{"compound": "rutile TiO2 with 1 C for Ti in 16 formula units", "system": "stress-free, space group Cm, the ideal rutile cell's axes a ≤ b", "method": "r²SCAN+rVV10", "remark": "this method missed its lab check; the cell is polar, so this may be a frozen ferroelectric's response; undoped rutile TiO2 comes out much too soft", "frequency of the a-polarised soft phonon [cm⁻¹]": 74, "soft-mode frequency along the b axis [cm⁻¹]": 81, "frequency of the c-polarised soft phonon [cm⁻¹]": 66, "relative weight of the soft mode in the phonon part of the permittivity (E ∥ a)": 0.55, "soft-mode share of the b-axis lattice permittivity": 0.35, "proportion of the ionic dielectric response along c arising from the soft phonon": 0.53}
{"compound": "perovskite BaTiO3 with 3 La for Ba and 3 Al for Ti in 8 formula units", "system": "one quasi-random cell, stress-free, space group Cm, pseudocubic axes a ≤ b ≤ c", "method": "DFT (LDA)", "remark": "the same calculation in r2SCAN+rVV10 missed its lab check; the cell is polar, so this may be a frozen ferroelectric's response", "frequency of the a-polarised soft phonon [cm⁻¹]": 158, "soft-mode frequency along the b axis [cm⁻¹]": 65, "frequency of the c-polarised soft phonon [cm⁻¹]": 65, "relative weight of the soft mode in the phonon part of the permittivity (E ∥ a)": 0.42, "soft-mode share of the b-axis lattice permittivity": 0.14, "proportion of the ionic dielectric response along c arising from the soft phonon": 0.14}
{"compound": "a (001) superlattice of anatase TiO2 and GeO2", "system": "2 and 1 cation planes in turn, stress-free, space group C2/c, the ideal anatase cell's axes a ≤ b", "method": "DFT (LDA)", "remark": "the same calculation in r2SCAN+rVV10 missed its lab check", "frequency of the a-polarised soft phonon [cm⁻¹]": 314, "soft-mode frequency along the b axis [cm⁻¹]": 314, "frequency of the c-polarised soft phonon [cm⁻¹]": 445, "relative weight of the soft mode in the phonon part of the permittivity (E ∥ a)": 0.15, "soft-mode share of the b-axis lattice permittivity": 0.15, "proportion of the ionic dielectric response along c arising from the soft phonon": 0.96}
{"compound": "BaTiO3/CaTiO3 superlattice (perovskite structure, (111) orientation)", "system": "alternating 3 and 1 cation layers, stress-free, space group P1, pseudocubic axes with a ≤ b ≤ c", "method": "r²SCAN+rVV10", "remark": "this method missed its lab check; the cell is polar, so this may be a frozen ferroelectric's response", "frequency of the a-polarised soft phonon [cm⁻¹]": 68, "soft-mode frequency along the b axis [cm⁻¹]": 106, "frequency of the c-polarised soft phonon [cm⁻¹]": 173, "relative weight of the soft mode in the phonon part of the permittivity (E ∥ a)": 0.41, "soft-mode share of the b-axis lattice permittivity": 0.15, "proportion of the ionic dielectric response along c arising from the soft phonon": 0.23}
{"compound": "perovskite BaZrO3 with 1 Y_Zr and 1 Nb_Zr substitutions in 8 formula units", "system": "minimum-energy configuration among those sampled, fully optimized, P4/m symmetry, a ≤ b ≤ c in pseudocubic notation", "method": "DFT (LDA)", "remark": "the same calculation in r2SCAN+rVV10 missed its lab check", "frequency of the a-polarised soft phonon [cm⁻¹]": 85, "soft-mode frequency along the b axis [cm⁻¹]": 85, "frequency of the c-polarised soft phonon [cm⁻¹]": 128, "relative weight of the soft mode in the phonon part of the permittivity (E ∥ a)": 0.40, "soft-mode share of the b-axis lattice permittivity": 0.40, "proportion of the ionic dielectric response along c arising from the soft phonon": 0.41}
{"compound": "rock-salt CaO with 4 Sr for Ca in 16 formula units", "system": "one quasi-random cell, stress-free, space group Fmm2, pseudocubic axes a ≤ b ≤ c", "method": "DFT (LDA)", "remark": "the same calculation in r2SCAN+rVV10 missed its lab check", "frequency of the a-polarised soft phonon [cm⁻¹]": 224, "soft-mode frequency along the b axis [cm⁻¹]": 224, "frequency of the c-polarised soft phonon [cm⁻¹]": 225, "relative weight of the soft mode in the phonon part of the permittivity (E ∥ a)": 0.21, "soft-mode share of the b-axis lattice permittivity": 0.21, "proportion of the ionic dielectric response along c arising from the soft phonon": 0.56}
{"compound": "Ca-substituted Ruddlesden-Popper Sr4Ti3O10 (2 Ca on Sr sites per 2 f.u.)", "system": "lowest arrangement found, stress-free, space group Pc, the ideal Ruddlesden-Popper cell's axes a ≤ b", "method": "r²SCAN+rVV10", "remark": "this method missed its lab check; the Ruddlesden-Popper cell can't hold tilts that may lower it; the cell is polar, so this may be a frozen ferroelectric's response", "frequency of the a-polarised soft phonon [cm⁻¹]": 88, "soft-mode frequency along the b axis [cm⁻¹]": 88, "frequency of the c-polarised soft phonon [cm⁻¹]": 224, "relative weight of the soft mode in the phonon part of the permittivity (E ∥ a)": 0.13, "soft-mode share of the b-axis lattice permittivity": 0.13, "proportion of the ionic dielectric response along c arising from the soft phonon": 0.13}
{"compound": "SrO in the rock-salt structure with Mg occupying 2 of the 16 Sr sites in the cell", "system": "monoclinic Cm, one special quasirandom structure, stress-free, pseudocubic axes a ≤ b ≤ c", "method": "DFT-PBEsol", "remark": "the same calculation in r2SCAN+rVV10 missed its lab check; the cell is polar, so this may be a frozen ferroelectric's response", "frequency of the a-polarised soft phonon [cm⁻¹]": 42, "soft-mode frequency along the b axis [cm⁻¹]": 213, "frequency of the c-polarised soft phonon [cm⁻¹]": 213, "relative weight of the soft mode in the phonon part of the permittivity (E ∥ a)": 0.77, "soft-mode share of the b-axis lattice permittivity": 0.12, "proportion of the ionic dielectric response along c arising from the soft phonon": 0.12}